Pca2_1 HfO2 (111) slab in vacuum (5 cation layers), c as the polar axis, uptake of 3 H2O per surface plus transfer of 1 H⁺ from the positive to the negative surface, cell area 45 Å² by r²SCAN+rVV10 (remark: not checked against measurements) → specific surface energy (mean of both faces, relative to the crystal and free H2O at 0 K) 0.08 J/m^2, formation energy relative to monoclinic P21/c bulk and gas-phase H2O at 0 K 68.1 meV per cation, total energy of the corresponding bulk phase relative to the bulk m-phase (P21/c) 44.8 meV per cation, reaction energy ΔE_rxn for H2O uptake (per cell, bare-film reference, negative if downhill) -9.419 eV
substrate-free ZrO2 film 6 cation layers thick, cut parallel to the (001) plane of the non-polar Pbcn crystal, planes indexed using lattice constants 5.0, 5.6, 5.2 Å, after adsorption of 2 H2O on each face of the 28 Å² cell by HSE06 on r²SCAN+rVV10 geometries (remark: the same calculation in r2SCAN+rVV10 missed its lab check; the Pbcn crystal isn't quite a minimum; it may have no barrier to the lower form; only metastable) → specific surface energy (mean of both faces, relative to the crystal and free H2O at 0 K) -0.14 J/m^2